{"formula": "Cr3Si-type Nb3Si(3 2 1) surface", "xc": "r²SCAN", "γ_surf [J/m^2]": 2.21}
{"formula": "Hf6Zr3N", "sg": "Cmc21", "case": "(041) surface", "xc": "r²SCAN+rVV10", "γ_surf [J/m^2]": 2.28}